Simulation summary

DFT-r2SCAN gives ZrMoC₂ (space group R3m) a theoretical E_gap of 0.00 eV. DFT-HSE06 predicts that GaAsSe (space group R3̄m) has a theoretical E_gap of 0.97 eV.